crystal & symmetry & method & result \\
\hline
Al1 As1 P1 Tl1 & I4_1md & r2SCAN meta-GGA & density 6.730 g/cm³; average nearest-neighbour interatomic distance 2.549 angstrom; unit-cell parameter a 5.436 angstrom; lattice parameter c 11.27 angstrom; mean distance between the thallium site and the 6 closest atoms 2.871 angstrom \\
Fe-Co-Zn compound Fe4CoZn5 & P4/mmm & GGA-PBEsol & density 8.475 g/cm³; average nearest-neighbour interatomic distance 2.534 angstrom; unit-cell parameter a 2.535 angstrom; lattice parameter c 18.57 angstrom; mean distance between the zinc site and the 8 closest atoms 2.552 angstrom \\
Nb-Ta-Co-Cu compound NbTa3Co7Cu & P3m1 & GGA-PBEsol & density 12.48 g/cm³; average nearest-neighbour interatomic distance 2.468 angstrom; unit-cell parameter a 4.734 angstrom; lattice parameter c 7.621 angstrom; mean distance between the niobium site and the 16 closest atoms 2.804 angstrom \\
Co2 S2 Se1 Sn1 & C2/m & r2SCAN meta-GGA & density 6.249 g/cm³; average nearest-neighbour interatomic distance 2.305 angstrom; unit-cell parameter a 11.86 angstrom; unit-cell parameter b 6.710 angstrom; lattice parameter c 5.073 angstrom; ∠(a, c) of the conventional cell 90.74 degrees \\
scandium titanium carbide (Sc2TiC3) & P-3m1 & r2SCAN meta-GGA & density 4.051 g/cm³; average nearest-neighbour interatomic distance 2.252 angstrom; unit-cell parameter a 3.213 angstrom; lattice parameter c 7.970 angstrom; mean distance between the carbon site and the 6 closest atoms 2.284 angstrom \\
Zr2Au4Ag3 & C2/m & r2SCAN meta-GGA & density 13.10 g/cm³; average nearest-neighbour interatomic distance 2.857 angstrom; unit-cell parameter a 8.931 angstrom; unit-cell parameter b 4.249 angstrom; lattice parameter c 8.859 angstrom; ∠(a, c) of the conventional cell 102.7 degrees \\
lanthanum oxide (LaO2) & P4_2/mnm & r2SCAN meta-GGA & density 5.752 g/cm³; average nearest-neighbour interatomic distance 2.217 angstrom; unit-cell parameter a 4.708 angstrom; lattice parameter c 4.452 angstrom; smallest separation between any lanthanum atom and another atom 2.217 angstrom \\
W-Cu compound WCu7 & Fm-3m & r2SCAN meta-GGA & density 10.63 g/cm³; average nearest-neighbour interatomic distance 2.589 angstrom; unit-cell parameter a 7.323 angstrom; mean distance between the copper site and the 12 closest atoms 2.589 angstrom \\
Br2 Cl4 Cs1 Mn1 Na1 & I-4m2 & HSE06 hybrid DFT & density 3.176 g/cm³; average nearest-neighbour interatomic distance 2.618 angstrom; unit-cell parameter a 7.251 angstrom; lattice parameter c 10.19 angstrom; mean distance between the sodium site and the 12 closest atoms 3.626 angstrom \\
As1 F1 H6 Si1 & R3m & HSE06+D3 & density 1.559 g/cm³; average nearest-neighbour interatomic distance 1.519 angstrom; unit-cell parameter a 5.202 angstrom; lattice parameter c 17.46 angstrom; mean distance between the arsenic site and the 3 closest atoms 1.556 angstrom \\
ordered Mg0.5Cd0.5Se & C2/m & r2SCAN meta-GGA & density 5.609 g/cm³; average nearest-neighbour interatomic distance 2.775 angstrom; unit-cell parameter a 13.10 angstrom; unit-cell parameter b 3.948 angstrom; lattice parameter c 6.849 angstrom; ∠(a, c) of the conventional cell 100.0 degrees \\
molybdenum tungsten germanide (Mo2WGe2) & P4/mbm & r2SCAN meta-GGA & density 11.40 g/cm³; average nearest-neighbour interatomic distance 2.564 angstrom; unit-cell parameter a 6.829 angstrom; lattice parameter c 3.256 angstrom; mean distance between the molybdenum site and the 6 closest atoms 2.585 angstrom \\
VPdPt & Pmmn & r2SCAN meta-GGA & density 13.68 g/cm³; average nearest-neighbour interatomic distance 2.672 angstrom \\
Mg1 Ni1 Pd1 Si2 Sr1 & Cm & r2SCAN meta-GGA & density 4.982 g/cm³; average nearest-neighbour interatomic distance 2.602 angstrom \\
lithium hafnium iridium silicide (LiHfIrSi) & F-43m & HSE06 hybrid DFT & density 11.73 g/cm³; average nearest-neighbour interatomic distance 2.652 angstrom; unit-cell parameter a 6.124 angstrom; mean distance between the hafnium site and the 8 closest atoms 2.652 angstrom \\
Ta4MoIr3 & I4/mmm & r2SCAN meta-GGA & density 17.81 g/cm³; average nearest-neighbour interatomic distance 2.715 angstrom; unit-cell parameter a 4.655 angstrom; lattice parameter c 12.02 angstrom; mean distance between the tantalum site and the 8 closest atoms 2.771 angstrom \\